First-principles data

Compound, Symmetry, System, Functional, Remark, Result, experiment
Sb4Se3Te3, C2/m, -, GGA-PBEsol, -, lattice constant a 19.54 Å; lattice constant b 4.146 Å; lattice constant c 7.184 Å; density 6.356 g/cm³; mean distance to the nearest neighbour 2.886 Å; β of the conventional cell 96.58 °, -
In2P2Sr, P6_3/mmc, "neutral Li interstitial, 30-atom supercell, elemental reference states", PET-OMat-S (machine-learned potential), -, formation energy -0.4 eV, -
AlSb, -, "(110) film, about 9 Å thick", GGA-PBEsol, -, ionization energy 4.9 eV, -
chalcopyrite P2SnZn(1 1 0) surface, I-42d, 4.0 Å thick, GGA-PBEsol, -, surface energy 0.7 J/m2, -
Al6Co, I4/mmm, -, optB88-vdW, doubtful: it includes the strain energy of another functional's geometry, formation energy -0.2 eV/atom, -
HfO4Sn(1 0 0) surface, Cmmm, 13.5 Å thick, MS2, doubtful: it includes the strain energy of another functional's geometry, surface energy 1.1 J/m2, -
Mo3SSeTe6W, Pm, -, rev-vdW-DF2, -, density 7.801 g/cm³; mean distance to the nearest neighbour 2.605 Å; lattice constant a 5.979 Å; lattice constant b 3.460 Å; lattice constant c 13.87 Å; β of the conventional cell 90.05 °, -
BrPZn2, R3m, "2D sheet, thickness 1 layer", rVV10, doubtful, electron affinity 4.0 eV, -
2H-NbSe2, -, "2D sheet, 2L", rev-vdW-DF2, -, density of states within about 0.2 eV of the Fermi level 0.910 states/eV per atom, -
CuPt-ordered Ga2AsSb, R3m, -, PBE+D3(BJ), doubtful, density of states within about 0.2 eV of the Fermi level 0.030 states/eV per atom, -
Al2GaIn2P5, R3m, -, GGA-PBE, -, bulk modulus 71 GPa, -
Fe2MgO4, I4_1/amd, -, GGA-PBEsol, -, lattice constant a 5.908 Å; lattice constant c 8.591 Å, -
wurtzite InN(10-10) surface, P6_3mc, 12.3 Å thick, vdW-DF-C09, -, electron affinity 4.8 eV, InN (P63mc): electron affinity 5.8 eV (approximate)
Mo2W, -, "(110)-oriented film, slab thickness of about 9 Å", DFT-LDA, -, density of states within about 0.2 eV of the Fermi level 0.848 states/eV per atom, -
3R-NbS2, R3m, "2D sheet, 5L", rev-vdW-DF2, -, density of states within about 0.2 eV of the Fermi level 0.924 states/eV per atom, -
thortveitite-type As2Mg2O7(1 1 0) surface, C2/m, 15.5 Å thick, PBE+D3(BJ), "doubtful: the cells may differ in a second way, such as a distortion that only some of them made, so their differences needn't come from the stated change", calculated smallest direct gap 2.970 eV, -
InSbTe3, -, sheet, GGA-PBEsol, "doubtful: the average over energy may be far from the value at the Fermi level itself, and can even change the other way", density of states within about 0.4 eV of the Fermi level 0.167 states/eV per atom, -
CuPt-ordered InAlP2, R3m, "(11-20) surface, 8.1 Å film", WC, -, ionization energy 5.7 eV, -
B4Rb4S3Se9, P1, -, r2SCAN meta-GGA, -, mean electron effective mass 1.29 m_e, -
In2Ga2P3As, Pmm2, "neutral In-on-As antisite, 32-atom cell, from the pure elements", GGA-PBE, doubtful: it includes the strain energy of another functional's geometry, formation energy 2.3 eV, -
AsKSn, -, "(10-10)-oriented film, ~7 Å thick, outermost As replaced by P", GGA-PBEsol, -, mean distance to the nearest neighbour 2.801 Å; height between the outermost atoms 6.145 Å; distance from a replaced site to the nearest atom of the rest of the film 2.600 Å, -
CRe2, P6_3/mmc, "neutral C-on-Re antisite, 24-atom supercell", GGA-PBEsol, -, density of states within about 0.4 eV of the Fermi level 0.359 states/eV per atom, -
Mg3MnO4, Pm-3m, "Cu substituting for Mn, 1 in 4", DFT-LDA, -, net spin moment of the cell 4 μB; largest spin moment on one atom 4.567 μB, -
SiSn(0 1 0) surface, Cm, 8.4-Å-thick slab passivated with hydrogen, GGA-PBEsol, -, electron affinity 3.6 eV, -